formula	symmetry	case	functional	remark	result
Ba2Pd6GaAl(11-20) surface	R-3	6.6 Å thick film	hybrid DFT (HSE06)	-	N(E) within ~0.2 eV of EF 0.282 states/eV per atom
YNi2Al2(100) surface	I4/mmm	6.0 Å thick film	DFT (r2SCAN)	doubtful	N(E) within ~0.2 eV of EF 0.719 states/eV per atom
TaMo6(11-20) surface	R-3	17.6 Å thick film	DFT (PBEsol)	-	N(E) within ~0.2 eV of EF 0.733 states/eV per atom
Ag7Cu3	P4/mmm	(110) surface, 8.1 Å film	BEEF-vdW	-	N(E) within ~0.2 eV of EF 0.312 states/eV per atom
Ir5Co4	I4/mmm	-	optB88-vdW	not the ground state	N(E) within ~0.2 eV of EF 1.466 states/eV per atom; near-EF spin polarization 0.41 %; max. atomic spin moment ms 1.334 μ_B
La2Ni2Ga	Cmmm	-	optB88-vdW	-	N(E) within ~0.2 eV of EF 0.737 states/eV per atom
Nb3B4(010) surface	Immm	4.9 Å thick film	hybrid DFT (HSE06)	-	N(E) within ~0.2 eV of EF 0.470 states/eV per atom
Ni4Cu3Zn	I4/mmm	(100) surface, 9.9 Å film	DFT (r2SCAN)	doubtful	N(E) within ~0.2 eV of EF 1.345 states/eV per atom
4Ha-tantalum diselenide	-	sheet, 4 ML	HSE06+D3(BJ)	-	N(E) within ~0.2 eV of EF 0.649 states/eV per atom
Mg3Y2Au4	-	(10-10) film, thickness t ≈ 8 Å (ordered-cell indices), Pd substitution at the outermost Au sites	hybrid DFT (HSE06)	-	N(E) within ~0.2 eV of EF 0.434 states/eV per atom
HfTaS2Se2	C2/m	sheet, 1 layer	MS0	-	N(E) within ~0.2 eV of EF 0.380 states/eV per atom
CuSn2	Pnma	(001) surface, 17.6 Å film	DFT (PBEsol)	-	N(E) within ~0.2 eV of EF 0.406 states/eV per atom